## amorphous indium gallium oxide with an atomic In:Ga ratio of 3:1, Ga atom (bonded to 5 O; 3.72 Å from the defect) at interstitial H (charge +1; as a hydroxyl; nearest metals In at 2.7 Å, In at 2.7 Å, In at 2.8 Å, Ga at 3.1 Å and In at 3.5 Å)
LAK on r2SCAN geometries results
remark: such values missed their lab check; a learned potential made the glass
quadrupole coupling C_Q of ⁷¹Ga: 19.4 MHz

## am-Al2O3 with a surface OH concentration of 7.2 per nm², N atom (bonded to 2 C and Zr, and to Al of the surface) of intact adsorbed ZrCp(NMe2)3, at a coverage of 0.45/nm²
PBEsol ΔSCF on r2SCAN+rVV10 geometries results
remark: its lab check passed, but had no case like this; one small patch, and a learned potential made the glass; the surface is metastable, as it has a lower form; at best metastable, as a reacted form is lower; a bond of the surface opens
core-level N 1s binding energy (from the vacuum level of the adsorbate-free surface, calibrated to one measured line): 403.69 eV

## ordered Hf0.5Zr0.5O2 (Pc, no. 7), H-Al pair (H_i–Al_Hf), polar orthorhombic phase, Hf and Zr in alternate (001) planes, charge -1, spin 1/2, about C1 symmetry, nucleus: O with 2 Hf at 2.03 to 2.16 Å and 1 Zr at 2.12 Å, 3.52 Å from the atom with the most spin
HSE06 results
remark: this charge is never the stable one
principal ¹⁷O hyperfine value (smallest in size): -17.0 MHz
principal ¹⁷O hyperfine value (middle in size): -17.1 MHz
principal ¹⁷O hyperfine value (largest in size): -26.5 MHz
core-polarization part of the isotropic ¹⁷O hyperfine coupling: 2.11 MHz

## Ti2CN (I41/amd), interstitial Mn, an ordered alloy
PBEsol on r2SCAN geometries results
remark: not checked against measurements
solution energy (against bulk Mn): 6.30 eV

## tungsten disilicide (WSi2) (I4/mmm, no. 139), vacancy-assisted Sc migration, W-site substitutional–vacancy pair, vacancy also on the W site
PBEsol on r2SCAN geometries results
remark: not checked against measurements; an upper bound; activation energies built on it missed their lab check
migration barrier (within the (001) plane): 6.74 eV
upper bound on the migration barrier (in all three dimensions): 9.82 eV
top of the highest hop in which the guest moves (above the lowest guest-vacancy pair): 3.95 eV

## 2H-WSe2 (P63/mmc), Ta on W's site next to a vacancy of Se, 2H polytype, at the measured lattice, charge -1, atom: Se with 2 W at 2.50 Å and 1 Ta at 2.54 Å, 2.5 Å from the defect
r2SCAN ΔSCF results
remark: such values missed their lab check, which had only other elements
core-level Se 3d binding-energy shift (relative to the perfect crystal): -0.70 eV
initial-state part of the Se 3d shift (relative to the perfect crystal): -0.73 eV
final-state (screening) part of the Se 3d shift (relative to the perfect crystal): 0.03 eV

## clean InAs(110), reaction PH3(g) → PH2* + H* (dissociative adsorption; PH2 goes to the In atom and H to the As atom) at two bonded surface atoms (bare In and bare As), 1.57 nm² cell
rev-vdW-DF2//r2SCAN+rVV10 results
remark: r2SCAN+rVV10 missed its lab check on barriers
activation barrier (from the adsorbed state): 1.36 eV
transition-state energy (relative to the separated reactants): 0.79 eV
reverse barrier: 1.13 eV

## a single Pt adatom on Ta(110) under 1.5% of biaxial tension
PBEsol results
remark: not checked against measurements
hopping diffusion barrier in the easiest direction: 0.695 eV

## freestanding (110)-oriented rutile TiO2 (P42/mnm) film 6 cation layers thick, (2×1) surface supercell, unpassivated, 2 In_Ti + 1 V_O per 38 Å², dopants in the top cation layer
PBEsol on r2SCAN+rVV10 geometries results
remark: not checked against measurements
solution energy (taking up bixbyite In2O3 and giving off rutile TiO2): 0.845 eV per In
change on doping in the vacuum-level step (face near the dopants minus far face): -0.43 eV

## 4H-SiC(11-20), originally bare, with an adsorbed HF density of 11.2 nm⁻², 1.07 nm² surface cell
r2SCAN+rVV10 results
remark: a rebuilt layer, which a real surface needn't reach
number of broken back bonds in the cell: 4

## pre-reactive complex for gas-phase ligand exchange between TaH3Cl2 and SiH4 to form TaH4Cl and SiH3Cl, in the singlet electronic state
ωB97X-D3(BJ) results
Si-Cl distance (bond that the reaction forms): 3.84 Å
Si-Cl Mayer bond order (bond that the reaction forms): 0.00

## Rh(cod)(Cp)* → Rh(cyclo[CCHCHCHCH])(cod)* + H* on Rh(211), cod: 1,5-cyclooctadiene
harmonic transition-state theory on rev-vdW-DF2 results
remark: this method missed its lab check on barriers; an adsorbate's ring lies on the surface, and has nearly left its metal
log10 of the forward rate constant in s⁻¹ (200 °C): 9.7
log10 of the forward rate constant in s⁻¹ (300 °C): 10.4
log10 of the forward rate constant in s⁻¹ (400 °C): 10.8
log10 of the backward rate constant in s⁻¹ (300 °C, per site at unit coverages): -0.6

## O vacancy with added S near the amorphous ZrO2/amorphous Al2O3 interface, 0.1 Å deep in a-Al2O3, measured from interface 1
HSE06 results
remark: one site in one model; shallow levels aren't counted; the passivant doesn't stay bonded at the defect; includes a wider rearrangement of the stack; a more oxidized form may be more stable
stable charge with the Fermi level at the VBM of amorphous ZrO2: 6 e
stable charge with the Fermi level at the CBM of amorphous ZrO2: 0.00 e

## interstitial N at the Σ5 (310)[001] symmetric tilt grain boundary in bcc Mo, 52-site bicrystal, 5.2 Å wide at its narrowest, GBs every 13 Å, one N atom per 0.31 nm² of GB, strained along the GB normal at 0 K with lateral lattice constants fixed, ε = 0 at the pristine bicrystal length, positive = tensile
r²SCAN results
remark: not fully relaxed
normal stress (at 15% strain): 15.6 GPa

## In-doped tetragonal (P42/nmc) ZrO2 with In on 6.25% of cation sites and compensating vacancies on 1.56% of O sites, Zr30In2O63 SQS supercell, one configuration, matched to the polar phase's (111) plane at -2% biaxial strain, own lowest-energy orientation
r²SCAN results
remark: the same calculation in r2SCAN+rVV10 missed its lab check
energy relative to the polar Pca21 film: -5.5 meV per formula unit

## reaction Ru(cymene)(tmm)* → Ru(cyclo[C(C(CH3)2)CHCHC(CH3)CHCH])(tmm)* + H* on Ru(0001) precovered with 3.8 NH per nm², 1.59 nm² cell, cymene: p-cymene, tmm: trimethylenemethane
harmonic transition-state theory on rev-vdW-DF2 results
remark: this method missed its lab check on clean surfaces' barriers; any barrier to entering the layer is left out; may be too fast, as any rise to the separated fragments isn't counted
log10 of the reaction probability per collision from the gas (300 °C, if the layer doesn't block it): -0.1

## amorphous SiO2 surface model (OH coverage = 4.1 nm⁻²), band of the O-H stretch of hydrogen-bonded OH bonded to Si (one mode per cell) at the reacting site before the step O-H* + O-Ru(EtCp)* → (O)2Ru* + EtCpH (earlier: Ru(EtCp)(dmpd) binds at O-H and loses dmpd as Hdmpd; dmpd = 2,4-dimethylpentadienyl), cell area 1.5 nm²
rev-vdW-DF2 results
remark: not checked against measurements; one small patch, and a learned potential made the glass
infrared intensity (per cell, field normal to the surface): 18 km/mol

## amorphous gallium zinc oxide with an atomic Ga:Zn ratio of 1:1, O atom (neighbours Ga at 1.85 Å (which has 4 O), Zn at 2.03 Å (4 O), Zn at 2.04 Å (4 O), Zn at 2.07 Å (5 O)), non-defective cell, melt-quench realization 8, spectrum broadened by 1 eV, photon energies calibrated using the experimental ZnO peak
r2SCAN with half a core hole results
remark: not checked against measurements; a learned potential made the glass
peak cross-section of the O K-edge absorption (1st of 2 peaks): 1.24 Mb
peak cross-section of the O K-edge absorption (2nd of 2 peaks): 0.69 Mb

## excess Ni atom in non-crystalline Al2SiO5, charge state q = +3, electron chemical potential at midgap, average over the cells' most stable sites
r²SCAN results
remark: not checked against measurements; a learned potential made the glass
solution energy (against bulk Ni): 5.23 eV
solution energy (against a free Ni atom): 0.64 eV

## gas-phase dissociative ionization e⁻ + Y(NH2)(OiPr)2 → Y(OiPr)2⁺ + NH2 + 2 e⁻
ωB97M-V//ωB97X-D3(BJ) results
remark: not checked against measurements
thermochemical threshold energy at 0 K: 9.39 eV

## pristine GaP(110) surface, etch step CH3Cl(g) → CH3 (on 1 P) + Cl (on 1 Ga) (CH3Cl breaking its C-Cl bond), 1.25 nm² surface cell
transition-state theory on rev-vdW-DF2//r2SCAN+rVV10 results
remark: not checked against measurements
log10 of the rate of crossing the barrier in s⁻¹ (from the gas at 1 Torr, per free site, 25 °C): -1.7
log10 of the rate of crossing the barrier in s⁻¹ (from the gas at 1 Torr, per free site, 250 °C): -0.2
log10 of the rate of crossing the barrier in s⁻¹ (from the gas at 1 Torr, per free site, 600 °C): 0.8
log10 of the rate constant of crossing the barrier in s⁻¹ (from the adsorbed state, 25 °C): 1.2
log10 of the rate constant of crossing the barrier in s⁻¹ (from the adsorbed state, 250 °C): 5.8
log10 of the rate constant of crossing the barrier in s⁻¹ (from the adsorbed state, 600 °C): 8.3

## gallium(III) arsenide (GaAs), O-Mg pair (OAs–MgGa), lowest formation energy configuration for each q
r²SCAN results
lowest principal value of the elastic dipole (positive if it expands the crystal) (charge 0): -8.7 eV
middle principal value of the elastic dipole (positive if it expands the crystal) (charge 0): -6.7 eV
highest principal value of the elastic dipole (positive if it expands the crystal) (charge 0): 1.1 eV

## gallium(III) nitride (GaN), Be-Be pair (Be_i–Be_Ga), charge +1, Cs symmetry, local vibrational mode: the highest of 10, shared by the defect's Be and Be
r²SCAN results
share of the mode's kinetic energy (on the defect's Be with the shorter distance to its nearest N): 0.66
share of the mode's kinetic energy (on an N 1.59 Å from the defect's Be): 0.18
share of the mode's kinetic energy (on the defect's Be with the longer distance to its nearest N): 0.15
angle of the motion from the c axis (for the defect's Be with the shorter distance to its nearest N): 3 degrees

## ordered Ga0.125Al0.875N (Cm, no. 8), substitutional Au on the Al site (AuAl), ordered alloy, Wyckoff position 2a, coordinated by 4 N at an average distance of 1.90 Å
DD-RSH-CAM results
distance from the Au atom to its nearest neighbour, N (charge +4): 2.04 Å
displacement of the Au atom from the lattice site (charge +4): 0.65 Å
distance from the Au atom to its nearest neighbour, N (charge +1): 2.13 Å
displacement of the Au atom from the lattice site (charge +1): 0.02 Å
distance from the Au atom to its nearest neighbour, N (charge 0): 2.13 Å
displacement of the Au atom from the lattice site (charge 0): 0.10 Å

## amorphous indium zinc oxide with an atomic In:Zn ratio of 1:5, O atom (bonded to 4 Zn; 3.81 Å from the defect) at interstitial H (charge +1; as a hydroxyl; nearest metals Zn at 2.4 Å, Zn at 2.5 Å, Zn at 2.5 Å, Zn at 2.6 Å and In at 2.7 Å)
r²SCAN results
remark: such values missed their lab check; a learned potential made the glass
quadrupole coupling C_Q of ¹⁷O: 2.79 MHz
field-gradient asymmetry η: 0.38

## In-Ga-Zn oxide (amorphous, 2:1:3 metal atomic ratio), H atom (of a hydroxyl; nearest O at 0.973 and 1.88 Å; its O has Zn at 1.93 Å (which has 5 O), In at 2.10 Å (6 O)) at interstitial H (charge +1; as a hydroxyl; nearest metals Zn at 2.6 Å, Ga at 2.8 Å, In at 2.8 Å, In at 2.8 Å and Ga at 2.9 Å)
HSE06 on r2SCAN geometries results
remark: such values missed their lab check, which had only other elements; a learned potential made the glass; includes a lasting rearrangement of the glass
quadrupole coupling C_Q of ²H: 0.263 MHz
field-gradient asymmetry η: 0.06

## amorphous InGaZnO4 (a-InGaZnO4), H atom (neighbours Zn at 1.69 Å (which has 3 O), Zn at 1.77 Å (3 O); nearest O at 2.63 and 2.79 Å) at an O vacancy holding one H (charge 0; as H on metal; the missing O was bonded to 1 Ga and 3 Zn; nearest metals Zn at 1.7 Å, Zn at 1.9 Å, Ga at 2.1 Å, Zn at 2.2 Å and In at 3.4 Å)
HSE06 on r2SCAN geometries results
remark: not checked against measurements; a learned potential made the glass; it may ionize in a larger cell; this form is never the stable one in HSE06
isotropic ¹H hyperfine coupling: 228 MHz
principal ¹H hyperfine value (smallest in size): 224 MHz
principal ¹H hyperfine value (middle in size): 226 MHz
principal ¹H hyperfine value (largest in size): 233 MHz

## niobium metal (Nb) (Im-3m, no. 229), pure shear stress on the (110) plane in the [001] direction
r²SCAN results
remark: the structure may change to another form before the highest stress
lowest phonon frequency (over a small supercell's wavevectors without the translations, negative if imaginary, at 21% shear strain): 2.51 THz
lowest phonon frequency (over a small supercell's wavevectors without the translations, negative if imaginary, at 31.5% shear strain): 1.28 THz

## zinc-blende ZnS(110), with one H2S for each top Zn, a third of them split into SH and H, band of the S-H stretch of SH bonded to Zn (mixed with the free S-H stretch of hydrogen-bonded SH2 bonded to Zn; one mode per cell), 1.2 nm² cell
rev-vdW-DF2 results
harmonic wavenumber: 2544 cm-1

## metathesis reaction Al(CH3)2Cl + SiH2I2 → Al(CH3)ClI + SiH2ICH3 in the gas phase
ωB97M-V//ωB97X-D3(BJ) results
remark: not checked against measurements
reaction enthalpy at 298 K: -72.4 kJ/mol
Gibbs energy of reaction at 100 °C and 1 bar: -76.6 kJ/mol
Gibbs energy of reaction at 200 °C and 1 bar: -78.1 kJ/mol
Gibbs energy of reaction at 300 °C and 1 bar: -79.6 kJ/mol
Gibbs energy of reaction at 400 °C and 1 bar: -81.2 kJ/mol

## Pca2₁ ZrO2, biaxial strain +3% in the (101) film plane, domain-wall-free switching along the path that swaps polar and spacer layers
r²SCAN results
remark: not checked against measurements
switching barrier: 2.6 meV per formula unit
spontaneous polarization (half the charge switched along c): 37.0 μC/cm²

## tantalum-doped anatase TiO2 (I41/amd), 6.25% Ti-site substitution, 1.8×10²¹ cm⁻³, periodically repeated neutral dopants, lattice constants fixed at the undoped r2SCAN values, no SOC
TASK on r2SCAN geometries results
remark: the same calculation in HSE06 missed its lab check
Fermi level above the valence band edge: 3.608 eV
optical effective mass of the electrons: 1.12 m_e
unscreened plasma energy: 1.50 eV